Calculated properties

Within DFT-PBEsol, Sb randomly substituted for Mo in Mo (molybdenum) in Im3̄m (concentration of 12.0 per 100 host sites) is found to have a typical nearest-neighbour Sb–Sb separation of 3.13 Å, a typical separation of Sb from its nearest Mo neighbour of 2.72 Å and a typical nearest-neighbour Mo–Mo separation of 2.65 Å.